First-principles data

When Na on the Mo site in rocksaline MgMoN2 (1 of 8 replaced) is calculated with DFT (PBEsol), the total magnetic moment per cell is 0.995 Bohr magnetons and the highest spin moment of any atom is 0.153 Bohr magnetons.
We ran r2SCAN meta-GGA on Zn on the Ga site in LaRu2Ga3 intermetallic (P6/mmm) (1 of 18 replaced) and found that its substitutional energy is 0.44 eV.
When a (0001) slab of NbNi3 intermetallic (R-3m) (d_slab = 12.8 Å) is calculated with EV93, the work function is 4.27 eV.
We ran LDA (VWN) on Sc2PdAg intermetallic (Fm-3m) and found that its density of states within about 0.4 eV of the Fermi energy is 0.863 states/eV per atom.
When Pb substituting for Al in AgAlO2 (Pna21) (1 in 8) is calculated with r2SCAN meta-GGA, the substitutional energy is 7.03 eV.
We ran r2SCAN+SOC on Y19ZrIn12 intermetallic (C2) and found that its density of states within about 0.4 eV of the Fermi energy is 0.808 states/eV per atom.
When a (110) slab of half-Heusler TiNiSb (d_slab = 8.3 Å) is calculated with HSE06 hybrid DFT, the work function is 4.46 eV.
When Y2Ag2Mg2Ga intermetallic (Cm) is calculated with DFT (PBEsol), the ΔH_f is -0.33 eV/atom.
We ran r2SCAN meta-GGA on Sb on the Pb site in Hf5CuPb3 intermetallic (P6_3/mcm) (1 of 12 replaced) and found that its density of states within about 0.4 eV of the Fermi energy is 0.663 states/eV per atom.
When NaZrS2 (R-3m) is calculated with r2SCAN+SOC, the ΔH_f is -1.77 eV/atom.
When a film, in (110) orientation, of rubidium scandium oxide (RbScO2) (≈10-Å-thick layer with the outermost Rb substituted by Cs, indices in the ordered crystal's lattice basis) is calculated with DFT (PBEsol), the E_vac − E_CBM is 1.41 eV.
When the (100) surface of TiNiSi2 (P4/nmm) (10.7 Å film) is calculated with DFT-LDA, the density of states within about 0.2 eV of the Fermi energy is 0.740 states/eV per atom.
When the (101) surface of TaNb2Ge2 (P4/mbm) (9.4 Å film) is calculated with r2SCAN meta-GGA, the surface energy σ is 2.16 J/m2.
When S on the Se site (site 1 of 2) in Y8Ge3TeSe4 (R-3m) (1 of 8 replaced) is calculated with DFT (PBEsol), the substitutional energy is -0.56 eV.
We ran r2SCAN meta-GGA on the neutral N interstitial in V6FeIr intermetallic (Pm-3) (32-atom supercell) and found that its largest atomic shift in the host crystal is 0.382 Å.
When a film, in (010) orientation, of AgOF (around 10 Å in thickness, indices relative to the ordered structure's axes) is calculated with MGGAC (remark: doubtful: the cell's symmetry or starting geometry may have kept it from a lower structure), the E_vac − E_CBM is 5.54 eV.
When Bi on the Mg site in MgTiF6 (magnesium hexafluorotitanate) (Fm-3m) (1 of 4 replaced) is calculated with LDA (VWN), the total magnetic moment per cell is 1 Bohr magnetons and the highest spin moment of any atom is 0.249 Bohr magnetons.
We ran HSEsol on TiZnGa intermetallic (P-6m2) and found that its density of states within about 0.2 eV of the Fermi energy is 0.293 states/eV per atom and its mean Fermi velocity ⟨v_F⟩ is 4.815 10⁵ m/s.
We ran MACE-MPA-0 (machine-learned potential) on P substituting for Te in Cu2AlTeSe2 (Cm) (1 in 6) and found that its substitutional energy is 0.60 eV.
When Ga on the Sn site (site 1 of 3) in tin antimonide (Sn3Sb4) (C2/m) (1 of 18 replaced) is calculated with r2SCAN meta-GGA, the substitutional energy is 0.00 eV.
When a 2D form of scandium selenide (ScSe2) (P-1) (1L) is calculated with DFT-LDA, the E_vac − E_CBM is 4.68 eV.
We ran MS1 on Sr4As3PF4 (Cm) (remark: doubtful: it includes the strain energy of another functional's geometry) and found that its mixing energy relative to SrAsF and SrPF in the Cmcm structure is 3.621 meV/atom.
We ran r2SCAN meta-GGA on Te substituting for Cl (site 3 of 4) in SrCl4 (P-1) (1 in 24) and found that its total magnetic moment per cell is 1 Bohr magnetons and its highest spin moment of any atom is 0.477 Bohr magnetons.
When FrCdI3 (C2/m) is calculated with DFT (PBEsol), the compression modulus is 7 GPa.